DFT results

Calculations on a loss peak (mostly the O-H stretch of weakly hydrogen-bonded OH bonded to Si; the higher in wavenumber of 2 such) in the infrared difference spectrum (after less before, reacting groups only, field normal to the surface, 20 cm-1 line width) of the step O-H* + BCl3 → O-BCl2* + HCl on α-cristobalite SiO2(101) with 4.9 single silanols per nm² (1.6 nm² cell) with r2SCAN+rVV10 (remark: such values missed their lab check in r2SCAN+rVV10; the product may have lower forms) yield a harmonic vibrational wavenumber ν̃ of 3773 1/cm.